GdBr₂F (P6₃/mmc) was studied in r2SCAN+rVV10, where its enthalpy of formation equals -2.9 eV atom⁻¹. A random alloy of PbTe₁₋ₓSeₓ (x = 0.743) (Fm3̄m) was studied in r2SCAN+rVV10, where its enthalpy of formation equals -0.6 eV atom⁻¹. Within r²SCAN, a random alloy of MoₓTa₁₋ₓB (x = 0.5) (Cmcm) is found to have an enthalpy of formation of -0.7 eV atom⁻¹. Within r2SCAN+rVV10, SnTaSe₄ (C2/c) is found to have an enthalpy of formation of -0.6 eV atom⁻¹. Ti5Si2C3 (R-3m) was studied in r²SCAN, where its enthalpy of formation equals -0.9 eV atom⁻¹. Within r2SCAN+rVV10, a random alloy of HfₓCr₁₋ₓSe₂ (x = 0.952) (P3̄m1) is found to have an enthalpy of formation of -1.5 eV atom⁻¹. ZrTe₂S₆ (C2/m) was studied in r2SCAN+rVV10, where its enthalpy of formation equals -0.5 eV atom⁻¹. A random alloy of Sr₂Cr₀.₂₅Al₀.₇₅TaO₆ (Fm3̄m) was studied in r2SCAN+U, where its enthalpy of formation equals -3.4 eV atom⁻¹.